Calculated properties

Interstitial Mn in diamond cubic Si (Fd-3m) (charge +2, spin 5/2, about Td symmetry, nucleus: Si with 4 Si at 2.36 to 2.43 Å and 1 Mn at 2.77 Å, 2.77 Å from the atom with the most spin, mean of 6 alike) was studied in PBEsol on HSE06 geometries (remark: the isotropic part lacks core polarization), where its ²⁹Si a_iso equals -2.41 MHz and its A_dip(²⁹Si) (A∥ = A_iso + 2A_dip) equals -1.26 MHz.